According to revPBE, an atomically thin sheet of TaPtS3Te (remark: doubtful) has a work function of 4.94 eV.

According to RPBE, the (010) surface of TaW (Cmmm) (13.9 Å film) has a work function of 4.64 eV.

According to rSCAN, 3C-carborundum (110) (#216) (15.4 Å film with H-terminated surfaces) has an electron affinity of 3.25 eV.

According to PBE, a neutral W vacancy (site 1 of 2) in a sheet of W2MoS6 (27-atom cell) (remark: doubtful: the moment doesn't fit the electron count, so bands are partly filled on this k-mesh) has a net spin moment of the cell of 1.778 μB and a largest spin moment on one atom of 0.199 μB.

At the MACE-MPA-0 (machine-learned potential) level, rhombohedral Pb4SnS2Te3 (11-20) (#166) (t_film = 6.6 Å) shows a surface energy of 0.35 J/m2.

At the PBE level, chalcopyrite CuGaSe2 (I-42d) shows a lattice constant a of 5.688 Å and a lattice constant c of 11.29 Å. Experimentally, it has a = 5.614, c = 11.022 Å (chalcopyrite, X-ray diffraction).

According to PBE, monoclinic Sn3Ge4C3 (#8) has a volume of 19.0 Å³/atom.

At the PBE level, the (100) surface of alpha-cristobalite SiO2 (P41212) (10.2 Å film) shows a mean distance to the nearest neighbour of 1.596 Å, a distance between the film's outermost nuclei of 9.517 Å and a shortest distance between two atoms of 1.539 Å.

According to PBEsol, the (110) surface of Heusler Co2MnSi (Fm-3m) (7.9 Å film) has a work function of 4.89 eV.

At the r²SCAN+SOC level, an atomically thin sheet of CdI2-type platinum(IV) selenide (layer count 1) shows an electron affinity of 4.36 eV.

According to HSE06@PBE, the (010) surface of GaAlAs2 (Cm) (4.0 Å film) has an electron affinity of 3.45 eV.

At the MACE-MPA-0 (machine-learned potential) level, the (0001) surface of GaAlO3 (R-3) (8.8 Å film) shows a surface energy of 1.00 J/m2.

At the PBEsol level, gamma''-NbNi3 (100) (t_film = 3.6 Å) shows a density of states within about 0.2 eV of the Fermi level of 1.509 states/eV per atom.

According to LDA, tetragonal Ti3CN2 (001) (#139) (t_film = 12.7 Å) has a density of states within about 0.2 eV of the Fermi level of 0.358 states/eV per atom.

At the PBEsol level, a neutral Si vacancy in diamond cubic elemental silicon (#227) (54-atom cell, μi = μi(pure element)) (remark: doubtful) shows a defect formation energy of 3.04 eV. Measurements on Si (diamond, Fd-3m) find a vacancy formation energy of 3.85 eV.

According to WC, monoclinic ordered Hf0.5Zr0.5O2 (#4) (remark: doubtful: it includes the strain energy of another functional's geometry) has an energy of formation of -3.67 eV/atom.